Simulation summary

thermal ALD of NbSi2 on Si-terminated NbSi2(10-12) from NbH3Cp2, then SiCl4, then H2, doses: 10 Pa for 2 s then 100 Pa for 10 s then 100 Pa for 10 s, with 5 s purges by a mean-field microkinetic model on optB88-vdW//rev-vdW-DF2 (worse than guessing on published processes) (remark: this model missed its lab check; the model has no sink for the precursor's carbon, so any that stays limits growth; saturation is unsure, as dense layers rebuild the surface; no growth of NbSi2, with solid Nb6C5 favoured; that may be false, as this functional puts deposition too far uphill) → net growth per cycle of niobium at a deposition temperature of 100 °C 0.00 atoms/nm², net growth per cycle of silicon at a deposition temperature of 100 °C 0.00 atoms/nm²